DFT results

When Ba$_{2}$Ag$_{4}$Zn$_{3}$Ga in P-4m2, no. 115 is calculated with HSE12s, the density of states N(E) averaged over approximately E$_{F}$ ± 0.4 eV is 0.468 states/eV per atom.